Simulation summary

DFT-r2SCAN gives As on N's site next to B on Ga's site in wurtzite GaN [P63mc] (charge +2, C1 symmetry, local vibrational mode: the 7th highest of 8, in a phonon gap) (remark: its lab check passed, but had no case like this) a harmonic frequency of 390 cm⁻¹ and a harmonic local-mode frequency with boron-10 substituted for the defect's boron-11 atom of 393 cm⁻¹.
HSE06 at r²SCAN's lattice gives C on O's site next to Si on Al's site in α-Al2O3 [R-3c] (charge 0, C1 symmetry, local vibrational mode: the only one, mainly a stretch of Si-C) (remark: its lab check passed, but had no case like this) a harmonic frequency of 1003 cm⁻¹.